Calculated properties

1. monoclinic Sc<sub>6</sub>Te<sub>2</sub>Se [C2/m, no. 12]: r2SCAN, for the best-conducting or the mean polarisation (remark: above a zero of ε1 at 0.47 eV that is too damped to count) lowest plasmon energy for the most conductive or the average polarisation 16.19 eV
2. rhombohedral Ga<sub>3</sub>S [R-3m, no. 166]: r2SCAN+rVV10, for the best-conducting or the mean polarisation lowest plasmon energy for the most conductive or the average polarisation 15.36 eV
3. orthorhombic AlCo<sub>6</sub>Fe<sub>5</sub> [Immm, no. 71]: r2SCAN, for the best-conducting or the mean polarisation (remark: above a zero of ε1 at 1.78 eV that is too damped to count) lowest plasmon energy for the most conductive or the average polarisation 16.53 eV
4. orthorhombic Ga<sub>3</sub>Mg<sub>3</sub>Li [Cmcm, no. 63], wavelength: 633, thickness: 10: r2SCAN, for the best-conducting or the mean polarisation lowest plasmon energy for the most conductive or the average polarisation 12.76 eV
5. tetragonal Fe<sub>3</sub>Mn<sub>2</sub>Ge [I4<sub>1</sub>/amd, no. 141]: r2SCAN, for the best-conducting or the mean polarisation (remark: above a zero of ε1 at 3.67 eV that is too damped to count) lowest plasmon energy for the most conductive or the average polarisation 17.85 eV
6. hexagonal Rh<sub>6</sub>MgAs<sub>4</sub> [P-6m2, no. 187]: r2SCAN, for the best-conducting or the mean polarisation (remark: above a zero of ε1 at 0.80 eV that is too damped to count) lowest plasmon energy for the most conductive or the average polarisation 21.17 eV
7. DyCuGa3 [I-4m2]: r2SCAN, for the best-conducting or the mean polarisation (remark: above a zero of ε1 at 0.89 eV that is too damped to count) lowest plasmon energy for the most conductive or the average polarisation 14.65 eV
8. MgSn2Sb2 [Cmc21]: r2SCAN+rVV10, for the best-conducting or the mean polarisation (remark: above a zero of ε1 at 0.29 eV that is too damped to count) lowest plasmon energy for the most conductive or the average polarisation 13.93 eV
9. trigonal ScY<sub>2</sub>S<sub>3</sub> [P-3m1, no. 164]: r2SCAN, for the best-conducting or the mean polarisation lowest plasmon energy for the most conductive or the average polarisation 3.01 eV
10. monoclinic Zr<sub>4</sub>HfC<sub>4</sub> [C2/m, no. 12]: r2SCAN, for the best-conducting or the mean polarisation (remark: above a zero of ε1 at 1.37 eV that is too damped to count) lowest plasmon energy for the most conductive or the average polarisation 16.53 eV
11. trigonal Sn<sub>2</sub>AgSb<sub>3</sub> [P-3m1, no. 164]: r2SCAN, for the best-conducting or the mean polarisation lowest plasmon energy for the most conductive or the average polarisation 15.70 eV
12. tetragonal CuTa<sub>2</sub> [I4/mcm, no. 140]: r2SCAN, for the best-conducting or the mean polarisation (remark: above a zero of ε1 at 1.67 eV that is too damped to count) lowest plasmon energy for the most conductive or the average polarisation 19.89 eV
13. Hf4PdCu [Cmmm]: r2SCAN, for the best-conducting or the mean polarisation (remark: above a zero of ε1 at 0.93 eV that is too damped to count) lowest plasmon energy for the most conductive or the average polarisation 15.62 eV
14. orthorhombic CrSc<sub>2</sub>C<sub>3</sub> [Pbam, no. 55]: r2SCAN, for the best-conducting or the mean polarisation (remark: above a zero of ε1 at 1.79 eV that is too damped to count) lowest plasmon energy for the most conductive or the average polarisation 14.92 eV
15. rhombohedral Rh<sub>3</sub>Te<sub>8</sub> [R-3, no. 148]: r2SCAN, for the best-conducting or the mean polarisation (remark: above a zero of ε1 at 0.55 eV that is too damped to count) lowest plasmon energy for the most conductive or the average polarisation 18.92 eV
16. MnFeAl [P4/nmm]: r2SCAN+rVV10, for the best-conducting or the mean polarisation (remark: above a zero of ε1 at 3.21 eV that is too damped to count) lowest plasmon energy for the most conductive or the average polarisation 16.79 eV
17. HfSiTe [P4/nmm]: r2SCAN, for the best-conducting or the mean polarisation (remark: above a zero of ε1 at 1.43 eV that is too damped to count) lowest plasmon energy for the most conductive or the average polarisation 18.66 eV
18. tetragonal Bi<sub>2</sub>ZnRa [I4/mmm, no. 139]: r2SCAN+rVV10, for the best-conducting or the mean polarisation (remark: above a zero of ε1 at 1.55 eV that is too damped to count) lowest plasmon energy for the most conductive or the average polarisation 11.02 eV
19. orthorhombic AlMgY<sub>3</sub> [Cmcm, no. 63], wavelength: 555, thickness: 200: PBEsol, for the best-conducting or the mean polarisation (remark: above a zero of ε1 at 0.71 eV that is too damped to count) lowest plasmon energy for the most conductive or the average polarisation 12.00 eV
20. Ta2AlC MAX phase [P63/mmc]: r2SCAN, for the best-conducting or the mean polarisation (remark: above a zero of ε1 at 1.82 eV that is too damped to count) lowest plasmon energy for the most conductive or the average polarisation 21.26 eV
21. monoclinic MoGaO<sub>2</sub> [P2/c, no. 13]: r2SCAN, for the best-conducting or the mean polarisation (remark: above a zero of ε1 at 0.49 eV that is too damped to count) lowest plasmon energy for the most conductive or the average polarisation 12.79 eV
22. orthorhombic MoTa<sub>2</sub>Ti [Immm, no. 71]: r2SCAN, for the best-conducting or the mean polarisation (remark: above a zero of ε1 at 2.18 eV that is too damped to count) lowest plasmon energy for the most conductive or the average polarisation 10.52 eV
23. orthorhombic AlCo<sub>5</sub>Sc<sub>12</sub> [Immm, no. 71], wavelength: 633, thickness: 10: PBEsol, for the best-conducting or the mean polarisation (remark: above a zero of ε1 at 0.59 eV that is too damped to count) lowest plasmon energy for the most conductive or the average polarisation 12.92 eV
24. 2H-NiAgO<sub>2</sub> [P6<sub>3</sub>/mmc, no. 194]: r2SCAN, for the best-conducting or the mean polarisation (remark: above a zero of ε1 at 1.22 eV that is too damped to count) lowest plasmon energy for the most conductive or the average polarisation 7.95 eV
25. tetragonal Au<sub>8</sub>Mn [I4/mmm, no. 139]: r2SCAN+rVV10, for the best-conducting or the mean polarisation (remark: above a zero of ε1 at 5.93 eV that is too damped to count) lowest plasmon energy for the most conductive or the average polarisation 23.51 eV
26. ThSi2-type YSi<sub>2</sub>: r2SCAN, for the best-conducting or the mean polarisation lowest plasmon energy for the most conductive or the average polarisation 15.85 eV
27. monoclinic MnCu<sub>2</sub>Te<sub>3</sub> [P2<sub>1</sub>/m, no. 11]: r2SCAN, for the best-conducting or the mean polarisation (remark: above a zero of ε1 at 2.02 eV that is too damped to count) lowest plasmon energy for the most conductive or the average polarisation 16.13 eV
28. Nb2CuAl3 [R-3m]: r2SCAN, for the best-conducting or the mean polarisation (remark: above a zero of ε1 at 0.18 eV that is too damped to count) lowest plasmon energy for the most conductive or the average polarisation 18.63 eV
29. Ti4N5 [I4/m], wavelength: 633, thickness: 10: r2SCAN, for the best-conducting or the mean polarisation lowest plasmon energy for the most conductive or the average polarisation 1.21 eV
30. orthorhombic PdBaGe<sub>2</sub> [Pmmn, no. 59]: r2SCAN, for the best-conducting or the mean polarisation (remark: above a zero of ε1 at 1.62 eV that is too damped to count) lowest plasmon energy for the most conductive or the average polarisation 12.20 eV
31. Ba2TaNb4O9 [P4/mmm]: r2SCAN, for the best-conducting or the mean polarisation (remark: above a zero of ε1 at 0.90 eV that is too damped to count) lowest plasmon energy for the most conductive or the average polarisation 13.49 eV
32. tetragonal Bi<sub>5</sub>In<sub>4</sub>Ba<sub>5</sub> [P4nc, no. 104]: r2SCAN+rVV10, for the best-conducting or the mean polarisation lowest plasmon energy for the most conductive or the average polarisation 10.14 eV